Computed values

According to r2SCAN, an O atom (bonded to 2 In and 1 Ga; 2.49 Å from the defect) at an O vacancy (charge +2; the missing O was bonded to 2 In and 2 Zn; nearest metals In at 2.2 Å, In at 2.4 Å, Zn at 2.7 Å, Zn at 2.9 Å and Zn at 3.1 Å) in a-InGaZnO$_{4}$ obtained at a quenching rate of 270 K ps⁻¹ (remark: not checked against measurements; a learned potential made the glass; without the cell's charged background, about 0.2 eV higher per unit of positive charge; with the core hole its sign may differ) has an initial-state O 1s core-level binding energy shift relative to the O average in the defect-free film of 0.36 eV and a change in the atom's initial-state O 1s binding energy on introducing the defect of 0.14 eV.

At the r2SCAN level, an O atom (bonded to 2 In, 1 Ga and 1 Zn; 3.66 Å from the defect) at interstitial H (charge -1; as a hydroxyl; nearest metals Ga at 2.5 Å, In at 2.6 Å, In at 2.7 Å, Ga at 2.8 Å and In at 3.1 Å) in amorphous In-Ga-Zn oxide (In:Ga:Zn = 4:1:1) (remark: not checked against measurements; a learned potential made the glass; metals trap two of the electrons, and in HSE06 such forms are almost never as stable as charge +1; includes a lasting rearrangement of the glass; without the cell's charged background, about 0.2 eV higher per unit of positive charge; with the core hole its sign may differ) shows an initial-state O 1s core-level binding energy shift relative to the O average in the defect-free film of 0.26 eV and a change in the atom's initial-state O 1s binding energy on introducing the defect of -0.02 eV.

At the r2SCAN level, an O atom (bonded to 4 Zn; 3.06 Å from the defect) at interstitial H (charge -1; as a hydroxyl; nearest metals Zn at 2.4 Å, Zn at 2.5 Å, Zn at 2.5 Å, Zn at 2.6 Å and Zn at 2.7 Å) in amorphous In-Zn oxide (In:Zn = 1:5) (remark: not checked against measurements; a learned potential made the glass; metals trap two of the electrons, and in HSE06 such forms are almost never as stable as charge +1; includes a lasting rearrangement of the glass; without the cell's charged background, about 0.2 eV higher per unit of positive charge; with the core hole its sign may differ) shows an initial-state O 1s core-level binding energy shift relative to the O average in the defect-free film of -0.32 eV and a change in the atom's initial-state O 1s binding energy on introducing the defect of 0.03 eV.

At the r2SCAN level, an O atom (bonded to 2 In and 2 Zn; 2.85 Å from the defect) at interstitial H (charge -1; as a hydroxyl; nearest metals Zn at 2.5 Å, Zn at 2.6 Å, Ga at 2.9 Å, In at 3.4 Å and Ga at 3.5 Å) in amorphous In-Ga-Zn oxide (In:Ga:Zn = 1:1:2) (remark: not checked against measurements; a learned potential made the glass; metals trap two of the electrons, and in HSE06 such forms are almost never as stable as charge +1; without the cell's charged background, about 0.2 eV higher per unit of positive charge; with the core hole its sign may differ) shows an initial-state O 1s core-level binding energy shift relative to the O average in the defect-free film of 0.06 eV and a change in the atom's initial-state O 1s binding energy on introducing the defect of -0.05 eV.

According to r2SCAN, an O atom (bonded to 1 In and 2 Ga; 2.11 Å from the defect) at interstitial H (charge +1; as a hydroxyl; nearest metals Ga at 2.4 Å, Zn at 2.7 Å, In at 2.7 Å, Ga at 2.8 Å and In at 3.0 Å) in amorphous In-Ga-Zn-O (In:Ga:Zn = 1:2:1) (remark: not checked against measurements; a learned potential made the glass; without the cell's charged background, about 0.2 eV higher per unit of positive charge; with the core hole its sign may differ) has an initial-state O 1s core-level binding energy shift relative to the O average in the defect-free film of 0.79 eV and a change in the atom's initial-state O 1s binding energy on introducing the defect of 0.34 eV.

At the r2SCAN level, an O atom (neighbours In at 2.07 Å (which has 5 O), In at 2.07 Å (5 O), In at 2.12 Å (5 O); 2.74 Å from the defect) at an O vacancy (charge +2; the missing O was bonded to 1 In, 1 Ga and 1 Zn; nearest metals Zn at 2.4 Å, Ga at 2.7 Å, In at 2.8 Å, Zn at 3.2 Å and Zn at 3.3 Å) in amorphous In-Ga-Zn-O (In:Ga:Zn = 5:1:6) (remark: not checked against measurements; a learned potential made the glass; without the cell's charged background, about 0.2 eV higher per unit of positive charge; with the core hole its sign may differ) shows an initial-state O 1s core-level binding energy shift relative to the O average in the defect-free film of 0.00 eV and a change in the atom's initial-state O 1s binding energy on introducing the defect of -0.67 eV.

According to r2SCAN, an O atom (bonded to 2 In and 1 Zn; to 1 In and 2 Zn without the defect; 2.36 Å from the defect) at interstitial H (charge -1; as H on metal; nearest metals Zn at 1.6 Å, In at 2.1 Å, In at 2.3 Å, Zn at 2.6 Å and Zn at 3.1 Å) in In-Zn-O in the amorphous phase (In:Zn at. ratio 1:1) (remark: not checked against measurements; a learned potential made the glass; usually not the lowest form at this charge; includes a lasting rearrangement of the glass; without the cell's charged background, about 0.2 eV higher per unit of positive charge; with the core hole its sign may differ) has an initial-state O 1s core-level binding energy shift relative to the O average in the defect-free film of -0.03 eV and a change in the atom's initial-state O 1s binding energy on introducing the defect of 0.15 eV.

At the r2SCAN level, an O atom (bonded to 4 In; 3.58 Å from the defect) at an O vacancy (charge 0; the missing O was bonded to 1 In, 1 Ga and 1 Zn; nearest metals Ga at 1.5 Å, Zn at 1.6 Å, In at 2.1 Å, In at 3.2 Å and In at 3.4 Å) in amorphous In-Ga-Zn-O (In:Ga:Zn = 4:2:3) (remark: not checked against measurements; a learned potential made the glass; with the core hole its sign may differ) shows an initial-state O 1s core-level binding energy shift relative to the O average in the defect-free film of 0.33 eV and a change in the atom's initial-state O 1s binding energy on introducing the defect of -0.01 eV.

At the r2SCAN level, an O atom (bonded to 2 Ga and 2 Zn; 2.86 Å from the defect) at an O vacancy holding one H (charge +1; as H on metal; the missing O was bonded to 1 Ga and 2 Zn; nearest metals Ga at 1.9 Å, Zn at 2.0 Å, Zn at 2.8 Å, Zn at 3.0 Å and Zn at 3.3 Å) in amorphous In-Ga-Zn oxide (In:Ga:Zn = 2:1:1) (remark: not checked against measurements; a learned potential made the glass; without the cell's charged background, about 0.2 eV higher per unit of positive charge; with the core hole its sign may differ) shows an initial-state O 1s core-level binding energy shift relative to the O average in the defect-free film of 0.99 eV and a change in the atom's initial-state O 1s binding energy on introducing the defect of 0.03 eV.

According to r2SCAN, an O atom (bonded to 2 In and 1 Zn; 3.62 Å from the defect) at interstitial H (charge +1; as a hydroxyl; nearest metals Ga at 2.4 Å, Zn at 2.4 Å, Zn at 2.6 Å, Ga at 3.2 Å and Zn at 3.4 Å) in amorphous In-Ga-Zn-O (In:Ga:Zn = 1:3:6) (remark: not checked against measurements; a learned potential made the glass; without the cell's charged background, about 0.2 eV higher per unit of positive charge; with the core hole its sign may differ) has an initial-state O 1s core-level binding energy shift relative to the O average in the defect-free film of -0.15 eV and a change in the atom's initial-state O 1s binding energy on introducing the defect of 0.06 eV.

At the r2SCAN level, an O atom (bonded to 1 In, 1 Ga and 1 Zn; to 2 In, 1 Ga and 1 Zn without the defect; 2.42 Å from the defect) at an O vacancy (charge 0; the missing O was bonded to 2 In and 1 Ga; nearest metals In at 1.5 Å, In at 1.6 Å, Ga at 2.9 Å, Ga at 3.1 Å and In at 3.4 Å) in amorphous In-Ga-Zn-O (In:Ga:Zn = 3:1:2) (remark: not checked against measurements; a learned potential made the glass; it may ionize in a larger cell; includes a lasting rearrangement of the glass; with the core hole its sign may differ) shows an initial-state O 1s core-level binding energy shift relative to the O average in the defect-free film of -0.08 eV and a change in the atom's initial-state O 1s binding energy on introducing the defect of -0.48 eV.

According to r2SCAN, an O atom (bonded to 1 In and 2 Ga; to 2 In and 2 Ga without the defect; 1.95 Å from the defect) at an O vacancy (charge +2; the missing O was bonded to 1 In and 2 Ga; nearest metals Ga at 2.0 Å, In at 2.1 Å, Ga at 2.3 Å, Zn at 2.7 Å and In at 3.4 Å) in amorphous In-Ga-Zn-O (In:Ga:Zn = 3:1:1) (remark: not checked against measurements; a learned potential made the glass; without the cell's charged background, about 0.2 eV higher per unit of positive charge; with the core hole its sign may differ) has an initial-state O 1s core-level binding energy shift relative to the O average in the defect-free film of 0.90 eV and a change in the atom's initial-state O 1s binding energy on introducing the defect of 0.34 eV.